Calculated properties

formula, system, functional, remark, passivation reaction energy (negative if exothermic) exchanging atoms with α-rhombohedral B and Ge (Fermi level at mid-gap of Ge) [eV]
B substituting for the Ge atom at a dangling-bond site (three Ge back bonds) near the GeO2/Ge(001) interface, "z = 0.8 Å into Ge, with z = 0 at interface 1", r²SCAN, one site in one model; not checked against measurements, 1.03